Simulation summary

* PdK2Te2 (100) (Immm, orthorhombic), 12.0 Å thick layer: SCAN work function 3.43 eV
* Sb6S3Se2Te4 (Cm, monoclinic), 2D sheet, 1L: vdW-DF3-opt1 (remark: doubtful: it includes the strain energy of another functional's geometry) formation energy -0.15 eV per atom
* Na2Li3SbO5 (Cm): r²SCAN50 theoretical band gap 7.41 eV
* Zn2ZrSc (Cmcm, orthorhombic): PET-OMAD-S (machine-learned potential) volume 17.8 Å³ per atom
* Zn2V3N (001) (P4132, cubic), 6.5 Å thick layer: HSE (remark: doubtful: the k-mesh, or the interpolation on it, may be too coarse) work function 3.98 eV
* HgCd4SeTe4 (Cm, monoclinic), vanadium incorporated on the cadmium sublattice (site 4 of 4), sublattice concentration 1/12: HSE (remark: doubtful) theoretical widest gap near the Fermi level 0.495 eV
* TiSc4N4 (100) (I4/m, tetragonal), 13.9 Å thick layer: GGA-PBEsol density of states within about 0.2 eV of the Fermi level 0.450 states/eV per atom
* MgS (magnesium sulfide) (P42/mnm, tetragonal), phosphorus incorporated on the sulfur sublattice, sublattice concentration 1/16: r²SCAN+SOC theoretical widest gap near the Fermi level 2.319 eV, theoretical gap between filled and empty levels 1.106 eV